DFT results

formula	case	theory	remark	ΔEB(Al 2p3/2) relative to the substrate line [eV]
bare α-Al2O3 (0001) substrate	surface Al atom (bonded to 3 O, and to I of the adsorbate; 0.3 Å above the adsorbate-free surface's top heavy atom) beside intact adsorbed SiH2I2, surface coverage 0.73 nm⁻²	PBEsol ΔSCF on r2SCAN+rVV10 geometries	its lab check passed, but had no case like this; at best metastable, as a reacted form is lower	0.21